DFT results

Co₃AgCu₃ in R3m, (112̄0) facet, 6.4 Å film by PBEsol → magnetization M 0.73 μB per atom